| formula | symmetry | theory | mass density [g cm⁻³] | E_hull (compound itself excluded from the hull) [meV per atom] |
|---|---|---|---|---|
| NiSc7Cl12 | R-3 | r²SCAN+U | 2.88 | -35 |